Calculations on an O atom (bonded to 3 In; to 4 In without the defect; 3.34 Å from the defect) at an O vacancy (charge 0; the missing O was bonded to 3 In; nearest metals In at 1.8 Å, In at 1.9 Å, In at 2.4 Å, Zn at 3.0 Å and In at 3.8 Å) in indium zinc oxide (amorphous, 5 In per 1 Zn) with LAK on r²SCAN geometries (remark: such values missed their lab check; a learned potential made the glass) yield a quadrupole coupling C_Q of ¹⁷O of 3.24 MHz. Calculations on an O atom (bonded to 1 In, 2 Ga and 1 Zn; 3.51 Å from the defect) at an O vacancy (charge 0; the missing O was bonded to 1 In and 2 Zn; nearest metals Zn at 1.6 Å, In at 1.6 Å, Zn at 1.9 Å, Ga at 3.4 Å and Ga at 3.6 Å) in a-In–Ga–Zn–O with cation ratio In:Ga:Zn = 1:2:1 with HSE06 on r²SCAN geometries (remark: such values missed their lab check; a learned potential made the glass) yield a quadrupole coupling C_Q of ¹⁷O of -3.26 MHz. Calculations on an O atom (bonded to 2 In and 1 Ga; 3.67 Å from the defect) at interstitial H (charge +1; as a hydroxyl; nearest metals Zn at 2.4 Å, In at 2.7 Å, In at 2.8 Å, Zn at 2.9 Å and Ga at 3.2 Å) in a-In–Ga–Zn–O with cation ratio In:Ga:Zn = 1:4:1 with LAK on r²SCAN geometries (remark: such values missed their lab check; a learned potential made the glass) yield a quadrupole coupling C_Q of ¹⁷O of 3.31 MHz. With DFT-r2SCAN, we obtain for an O atom (bonded to 1 In and 3 Zn; 3.30 Å from the defect) at interstitial H (charge -1; as H on metal; nearest metals In at 1.8 Å, Zn at 2.7 Å, In at 2.8 Å, Zn at 2.9 Å and Zn at 2.9 Å) in indium zinc oxide (amorphous, 1 In per 5 Zn) (remark: such values missed their lab check; a learned potential made the glass; usually not the lowest form at this charge; includes a lasting rearrangement of the glass) a quadrupole coupling C_Q of ¹⁷O of -1.64 MHz and a field-gradient asymmetry η of 0.62. Calculations on an O atom (bonded to 2 In and 2 Ga; 3.82 Å from the defect) at interstitial H (charge +1; as a hydroxyl; nearest metals In at 2.5 Å, In at 2.7 Å, Ga at 2.7 Å, In at 2.7 Å and In at 2.9 Å) in indium gallium oxide (amorphous, 2 In per 1 Ga) with LAK on r²SCAN geometries (remark: such values missed their lab check; a learned potential made the glass) yield a quadrupole coupling C_Q of ¹⁷O of -1.86 MHz. With DFT-r2SCAN, we obtain for an O atom (bonded to 1 In and 3 Zn; 3.39 Å from the defect) at interstitial H (charge -1; as a hydroxyl; nearest metals Zn at 2.4 Å, Zn at 2.4 Å, Zn at 2.7 Å, Zn at 2.8 Å and Zn at 2.9 Å) in indium zinc oxide (amorphous, 1 In per 3 Zn) (remark: such values missed their lab check; a learned potential made the glass; it may ionize in a larger cell; metals trap two of the electrons, and in HSE06 such forms are almost never as stable as charge +1; includes a lasting rearrangement of the glass) a quadrupole coupling C_Q of ¹⁷O of -2.15 MHz and a field-gradient asymmetry η of 0.89. With DFT-r2SCAN, we obtain for an O atom (bonded to 2 Ga and 1 Zn; 2.20 Å from the defect) at interstitial H (charge -1; as a hydroxyl; nearest metals Ga at 2.5 Å, Zn at 2.5 Å, Zn at 2.5 Å, Ga at 3.0 Å and Ga at 3.0 Å) in gallium zinc oxide (amorphous, 2 Ga per 1 Zn) (remark: such values missed their lab check; a learned potential made the glass; metals trap two of the electrons; includes a lasting rearrangement of the glass) a quadrupole coupling C_Q of ¹⁷O of 6.27 MHz and a field-gradient asymmetry η of 0.47. Calculations on an O atom (bonded to 2 In, 1 Ga and 1 Zn; 3.11 Å from the defect) at an O vacancy with one H 3.0 Å away (charge -1; as H on metal; the missing O was bonded to 1 Ga and 2 Zn; the metals nearest to the vacant site are Ga at 1.6 Å, Zn at 1.7 Å, Zn at 2.0 Å, Zn at 3.0 Å and Zn at 3.2 Å) in a-In–Ga–Zn–O with cation ratio In:Ga:Zn = 5:1:3 with DFT-r2SCAN (remark: such values missed their lab check; a learned potential made the glass; it may ionize in a larger cell; metals trap two of the electrons, and in HSE06 such forms are almost never as stable as charge +1) yield a quadrupole coupling C_Q of ¹⁷O of -1.64 MHz and a field-gradient asymmetry η of 0.88. Calculations on an O atom (bonded to 1 In and 2 Ga at 1.85 to 2.11 Å) in indium gallium oxide (amorphous, 1 In per 2 Ga) (pristine, quenched model 8) with HSE06 on r²SCAN geometries (remark: such values missed their lab check; a learned potential made the glass) yield a quadrupole coupling C_Q of ¹⁷O of 4.94 MHz. With HSE06 on r²SCAN geometries, we obtain for an O atom (bonded to 2 In, 1 Ga and 1 Zn at 1.88 to 2.38 Å) in amorphous In-Ga-Zn oxide (In:Ga:Zn = 2:1:3) (defect-free, quenched sample 7) (remark: such values missed their lab check; a learned potential made the glass) a quadrupole coupling C_Q of ¹⁷O of 2.41 MHz. Calculations on an O atom (bonded to 1 In and 2 Ga; 3.94 Å from the defect) at an O vacancy holding one H (charge +1; as H on metal; the missing O was bonded to 1 In and 2 Ga; nearest metals Ga at 1.9 Å, Ga at 2.2 Å, In at 2.8 Å, In at 3.4 Å and In at 3.5 Å) in a-In–Ga–Zn–O with cation ratio In:Ga:Zn = 3:1:1 with LAK on r²SCAN geometries (remark: such values missed their lab check; a learned potential made the glass) yield a quadrupole coupling C_Q of ¹⁷O of 3.78 MHz. With HSE06 on r²SCAN geometries, we obtain for an O atom (bonded to 3 In and 1 Ga at 1.85 to 2.44 Å) in a-In–Ga–Zn–O with cation ratio In:Ga:Zn = 2:1:2 (pristine, quenched model 7) (remark: such values missed their lab check; a learned potential made the glass) a quadrupole coupling C_Q of ¹⁷O of 3.91 MHz. With LAK on r²SCAN geometries, we obtain for an O atom (bonded to 3 In and 1 Ga; 3.11 Å from the defect) at an O vacancy with one H 2.1 Å away (charge -1; as H on metal; the missing O was bonded to 1 In and 2 Ga; the metals nearest to the vacant site are Ga at 1.4 Å, In at 1.7 Å, Ga at 2.5 Å, Ga at 3.4 Å and Ga at 3.4 Å) in indium gallium oxide (amorphous, 1 In per 1 Ga) (remark: such values missed their lab check; a learned potential made the glass; the structure isn't a minimum in HSE06; metals trap two of the electrons, and in HSE06 such forms are almost never as stable as charge +1; the sign means little, as η is near 1) a quadrupole coupling C_Q of ¹⁷O of -1.26 MHz. With HSE06 on r²SCAN geometries, we obtain for an O atom (bonded to 2 In and 2 Zn; 3.17 Å from the defect) at an O vacancy holding one H (charge -1; as H on metal; the missing O was bonded to 2 In and 2 Zn; nearest metals Zn at 2.0 Å, In at 2.0 Å, Zn at 2.2 Å, In at 2.4 Å and Zn at 3.1 Å) in a-In–Ga–Zn–O with cation ratio In:Ga:Zn = 5:1:6 (remark: such values missed their lab check; a learned potential made the glass; it may ionize in a larger cell; metals trap two of the electrons, and in HSE06 such forms are almost never as stable as charge +1) a quadrupole coupling C_Q of ¹⁷O of -2.33 MHz. With DFT-r2SCAN, we obtain for an O atom (bonded to 3 Ga; 2.58 Å from the defect) at interstitial H (charge +1; as a hydroxyl; nearest metals Ga at 2.5 Å, Ga at 2.6 Å, In at 2.8 Å, Ga at 2.8 Å and In at 2.9 Å) in indium gallium oxide (amorphous, 1 In per 5 Ga) (remark: such values missed their lab check; a learned potential made the glass) a quadrupole coupling C_Q of ¹⁷O of 6.04 MHz and a field-gradient asymmetry η of 0.18. Calculations on an O atom (bonded to 3 In and 1 Ga; 2.27 Å from the defect) at interstitial H (charge -1; as a hydroxyl; nearest metals In at 2.4 Å, Ga at 2.6 Å, In at 2.6 Å, In at 2.7 Å and In at 2.8 Å) in amorphous In-Ga oxide (In:Ga = 3:1) with HSE06 on r²SCAN geometries (remark: such values missed their lab check; a learned potential made the glass; it may ionize in a larger cell; metals trap two of the electrons, and in HSE06 such forms are almost never as stable as charge +1) yield a quadrupole coupling C_Q of ¹⁷O of -3.21 MHz. Calculations on an O atom (bonded to 1 In, 1 Ga and 1 Zn; 2.69 Å from the defect) at an O vacancy (charge +2; the missing O was bonded to 3 In; nearest metals In at 2.1 Å, In at 2.2 Å, In at 2.4 Å, Ga at 3.2 Å and In at 3.3 Å) in amorphous InGaZnO₄ (a-InGaZnO₄) with HSE06 on r²SCAN geometries (remark: such values missed their lab check; a learned potential made the glass) yield a quadrupole coupling C_Q of ¹⁷O of 4.63 MHz. Calculations on an O atom (bonded to 2 In, 1 Ga and 1 Zn; 3.05 Å from the defect) at interstitial H (charge -1; as H on metal; nearest metals In at 1.8 Å, Ga at 1.9 Å, In at 2.5 Å, Zn at 2.6 Å and In at 3.2 Å) in amorphous In-Ga-Zn oxide (In:Ga:Zn = 2:3:1) with HSE06 on r²SCAN geometries (remark: such values missed their lab check; a learned potential made the glass; usually not the lowest form at this charge) yield a quadrupole coupling C_Q of ¹⁷O of 5.81 MHz. With HSE06 on r²SCAN geometries, we obtain for an O atom (bonded to 4 In; 3.16 Å from the defect) at interstitial H (charge +1; as a hydroxyl; nearest metals Zn at 2.4 Å, In at 2.5 Å, Zn at 2.5 Å, In at 2.9 Å and Zn at 3.1 Å) in indium zinc oxide (amorphous, 2 In per 1 Zn) (remark: such values missed their lab check; a learned potential made the glass) a quadrupole coupling C_Q of ¹⁷O of -1.82 MHz. Calculations on an O atom (bonded to 2 In and 1 Ga at 1.79 to 2.14 Å) in a-In–Ga–Zn–O with cation ratio In:Ga:Zn = 4:1:1 (pristine, quenched model 7) with HSE06 on r²SCAN geometries (remark: such values missed their lab check; a learned potential made the glass) yield a quadrupole coupling C_Q of ¹⁷O of 5.65 MHz. Calculations on an O atom (bonded to 4 Zn; 3.13 Å from the defect) at an O vacancy holding two H (charge 0; as two H on metals; the missing O was bonded to 1 Ga and 3 Zn; nearest metals Ga at 1.6 Å, Zn at 2.1 Å, Zn at 2.2 Å, Zn at 3.0 Å and Zn at 3.5 Å) in gallium zinc oxide (amorphous, 1 Ga per 5 Zn) with HSE06 on r²SCAN geometries (remark: such values missed their lab check; a learned potential made the glass; includes a lasting rearrangement of the glass) yield a quadrupole coupling C_Q of ¹⁷O of -1.36 MHz. With HSE06 on r²SCAN geometries, we obtain for an O atom (neighbours In at 2.12 Å (which has 6 O), In at 2.14 Å (3 O), In at 2.15 Å (6 O); 2.67 Å from the defect) at an O vacancy holding two H (charge 0; as two H on metals; the missing O was bonded to 3 In; nearest metals In at 2.2 Å, In at 2.3 Å, In at 2.4 Å, In at 3.2 Å and In at 3.2 Å) in amorphous In₂O₃ (a-In₂O₃) (remark: such values missed their lab check; a learned potential made the glass) a quadrupole coupling C_Q of ¹⁷O of 4.24 MHz and a field-gradient asymmetry η of 0.71. With HSE06 on r²SCAN geometries, we obtain for an O atom (bonded to 2 In and 1 Ga; 2.80 Å from the defect) at an O vacancy (charge 0; the missing O was bonded to 1 In and 2 Ga; nearest metals Ga at 1.5 Å, Ga at 1.7 Å, In at 2.7 Å, Ga at 3.3 Å and Zn at 3.6 Å) in a-In–Ga–Zn–O with cation ratio In:Ga:Zn = 3:2:1 (remark: such values missed their lab check; a learned potential made the glass) a quadrupole coupling C_Q of ¹⁷O of 5.34 MHz. Calculations on an O atom (bonded to 2 In and 1 Zn; to 2 In and 2 Zn without the defect; 2.64 Å from the defect) at interstitial H (charge -1; as H on metal; nearest metals Zn at 1.7 Å, In at 2.0 Å, Zn at 2.7 Å, In at 2.8 Å and Zn at 2.9 Å) in amorphous In-Zn oxide (In:Zn = 1:2) with HSE06 on r²SCAN geometries (remark: such values missed their lab check; a learned potential made the glass; usually not the lowest form at this charge; includes a lasting rearrangement of the glass; the sign means little, as η is near 1) yield a quadrupole coupling C_Q of ¹⁷O of 4.45 MHz.